DFT results

r2SCAN+rVV10 run on GaSO3Cl2F (space group P1) finished: E_f = -1.54 eV/atom